{"compound": "HfCrIr₂", "space_group": "P2/m, #10", "method": "LDA", "remark": "doubtful: it includes the strain energy of another functional's geometry", "E_form [eV atom⁻¹]": -0.4}
{"compound": "GdAgO₂", "space_group": "R3̄m, #166", "method": "GGA-PBEsol", "E_form [eV atom⁻¹]": -2.3}
{"compound": "Mo₃NbAl₂N₂", "space_group": "P3m1, #156", "method": "rSCAN", "remark": "doubtful: it includes the strain energy of another functional's geometry", "E_form [eV atom⁻¹]": -0.4}
{"compound": "LaY4", "space_group": "R-3m", "method": "HSE", "E_form [eV atom⁻¹]": 0.0}
{"compound": "UZr2O6", "space_group": "C2/m", "method": "r²SCAN", "E_form [eV atom⁻¹]": -3.7}
{"compound": "Ti₂MnSe₃S₃", "space_group": "Cm, #8", "method": "GGA-PBEsol", "remark": "doubtful: it includes the strain energy of another functional's geometry", "E_form [eV atom⁻¹]": -1.0}
{"compound": "BePb₃Te₃S", "space_group": "R3m, #160", "method": "r²SCAN", "E_form [eV atom⁻¹]": -0.4}
{"compound": "Na2TlPO4", "space_group": "I-42m", "method": "SevenNet-l3i5 (machine-learned potential)", "E_form [eV atom⁻¹]": -2.0}
{"compound": "ordered Ga₀.₅Al₀.₅As₀.₇₅Sb₀.₂₅", "space_group": "P3m1, #156", "method": "AM05", "E_form [eV atom⁻¹]": -0.3}
{"compound": "Fe2Pt2PdNi", "space_group": "P4mm", "method": "GGA-PBEsol", "E_form [eV atom⁻¹]": -0.1}
{"compound": "Sc₄RhCu₂Pb", "space_group": "R3̄m, #166", "method": "r²SCAN", "E_form [eV atom⁻¹]": -0.5}
{"compound": "ZnIrF6", "space_group": "P-31c", "method": "SevenNet-0 (machine-learned potential)", "E_form [eV atom⁻¹]": -1.7}